Q: What does PBEsol on r²SCAN+rVV10 geometries give for a slab model of the orthorhombic Pca21 Hf0.5Zr0.5O2 (111) surface (free-standing, 6 cation layers) (polar axis c, Hf and Zr in alternate planes, with 1 × (OH⁻ added on the positive face and H⁺ added on the negative face), doped with 1 La for Hf and 1 interstitial H per 45 Å² cell, dopants in the middle layers) (remark: not checked against measurements)?
A: The solution energy relative to hexagonal La2O3, H2O and monoclinic HfO2 is 0.326 eV per La.

Q: What does r²SCAN+rVV10 give for an isolated slab with 6 metal-atom layers built from bulk P21/c ZrO2 in the (-111) orientation (p(2×1), clean surfaces, 2 substitutional La at Zr sites with 1 O vacancy per 89 Å² cell, dopants in the middle of the film) (remark: not checked against measurements)?
A: The La solution energy with hexagonal La2O3 as reactant and monoclinic ZrO2 as product is 1.037 eV per La and the magnitude of the dopant-induced change in the vacuum potential step across the slab is 0.33 eV.